Calculated properties

RPBE ΔSCF on r2SCAN+rVV10 geometries gives a surface Mo atom (bonded to 10 Mo, and to N and Sn of the adsorbate; 0.2 Å above the adsorbate-free surface's top heavy atom; one of 2 alike) beside intact adsorbed Sn(NMe2)4 on bare Mo(110) (coverage 0.89 per nm²) (remark: its lab check passed, but had no case like this; at best metastable, as a reacted form is lower) a core-level Mo 3d5/2 binding energy (from the Fermi level, calibrated to one measured line) of 227.83 eV and a core-level Mo 3d5/2 binding-energy shift (relative to the substrate's own line) of -0.06 eV.